Calculated properties

According to optB88-vdW//rev-vdW-DF2, the step in which adsorbed NH₂ and adsorbed O react to give adsorbed NH and adsorbed OH on Ru(101̄1) (remark: not checked against measurements) has a reaction energy for separately adsorbed reactants and products of 0.02 eV.
According to rev-vdW-DF2, dissociation of adsorbed C₂H₂ into 2 adsorbed CH on Mo(321) (remark: not checked against measurements) has a reaction energy for separately adsorbed reactants and products of 0.14 eV.
According to RPBE//rev-vdW-DF2, CH₂CHCCH(a) → CHCHCCH(a) + H(a) on the Rh(211) facet (remark: not checked against measurements) has a reaction energy for separately adsorbed reactants and products of 0.07 eV.
At the rev-vdW-DF2 level, SiCl₂CH₃* → CH₃* + SiCl₂* on Si-terminated C54-TiSi₂(111) (remark: not checked against measurements) shows a reaction energy for separately adsorbed reactants and products of 0.32 eV.
At the r²SCAN+rVV10 level, the reaction O-H* + MoO2Cl2 → O-MoO2Cl* + HCl at a full inhibitor layer of (3-aminopropyl)triethoxysilane (bound by APTES + H* → SiC7H18NO2* + C2H6O; 1.4 per nm²) on amorphous SiO₂ with 4.1 OH per 100 Å² of surface (1.45 nm² of surface per supercell) (remark: not checked against measurements; one patch of a glass that a learned potential made; the separated products may be too high; the slab has a lower form) shows a reaction energy from the separated reactants to the separated products of -0.09 eV.
At the r²SCAN+rVV10 level, the reaction Mo(C6H6)2 → Mo(C6H6)* + C6H6 on a-Si₃N₄ with 4.3 NH₂/nm² and 4.3 NH/nm² (1.16 nm² of surface per supercell) (remark: not checked against measurements; a structure isn't fully relaxed; its edge-sharing tetrahedra may be unusually reactive; one patch of a glass that a learned potential made; the slab has a lower form) shows a reaction energy from the separated reactants to the adsorbed products of 0.38 eV and a reaction energy from the separated reactants to the separated products of 0.90 eV.
At the r²SCAN+rVV10//rev-vdW-DF2 level, the reaction Mo(NH)(CO)* → Mo(NH)* + CO* on Mo/N-terminated β-Mo2N(001) (remark: this method puts whole depositions too far uphill; the program warned about an electronic state) shows a reaction energy for separately adsorbed reactants and products of 0.68 eV.
At the r²SCAN+rVV10 level, the reaction SiH2(g) → SiH2* (addition to dangling bonds; the Si atom bridges the two sites) at neighbouring atoms of two dimers in one row (bare Si and bare Si) on adsorbate-free Si(001)-(2×1) (slab model with a 2.36 nm² lateral cell) (remark: not checked against measurements; a state with two lone dangling bonds may have a lower, spin-polarized form; a structure isn't fully relaxed) shows a reaction energy ΔE, separated reactants → product of -3.68 eV.
According to RPBE//r²SCAN+rVV10, the reaction AcOH → OAc* + H* (by O-H scission; AcOH = acetic acid) on bare tungsten(110) (1.13 nm² of surface per supercell) (remark: not checked against measurements) has a reaction energy from the separated reactants to the adsorbed products of -1.81 eV.
At the RPBE//rev-vdW-DF2 level, the reaction CH3OH* → CH2OH* + H* on Ni/Si-terminated NiSi(010) (axes b < a < c) (remark: not checked against measurements) shows a reaction energy for separately adsorbed reactants and products of -0.22 eV.
According to optB88-vdW//r²SCAN+rVV10, the reaction [C5H7O2]* + Hf(NMe2)4 → NMe2* + [C5H7O2]Hf(NMe2)3* (Hf(NMe2)4 = tetrakis(dimethylamido)hafnium) at a full inhibitor layer of acetylacetone (enol) (bound by Hacac + OH* → C5H7O2* + H2O; 3.3 per nm²), less one molecule per cell, on amorphous HfO₂ with 6.7 OH per 100 Å² of surface (1.19 nm² of surface per supercell) (remark: not checked against measurements; one patch of a glass that a learned potential made; other bonds change too) has a reaction energy from the separated reactants to the adsorbed products of -0.39 eV.
At the RPBE//rev-vdW-DF2 level, CH₃CH_ads → CH₂CH_ads + H_ads on silicon-terminated NbSi₂(101̄2) (remark: not checked against measurements) shows a reaction energy for separately adsorbed reactants and products of 0.01 eV.